DFT results

Pt(CH<sub>3</sub>)<sub>3</sub> dissociation into Pt(CH<sub>3</sub>)<sub>2</sub> and CH<sub>3</sub> on the Si-terminated (011) surface of PtSi (lattice axes b < a < c)
functional: r2SCAN+rVV10//rev-vdW-DF2
remark: the same calculation in rev-vdW-DF2 missed its lab check; no saddle was found on the path
energy of the proposed path's top above the adsorbed reactant: 0.00 eV

InGaZnO<sub>4</sub> with an amorphous structure, Zn atom (bonded to 4 O; 3.16 Å from the defect) at an O vacancy (charge 0; the missing O was bonded to 2 In, 1 Ga and 1 Zn; nearest metals Ga at 1.4 Å, In at 2.0 Å, Zn at 2.5 Å, In at 2.7 Å and Zn at 3.2 Å)
functional: HSE06 on r2SCAN geometries
remark: such values missed their lab check; a learned potential made the glass
quadrupole coupling C_Q of ⁶⁷Zn: 16.6 MHz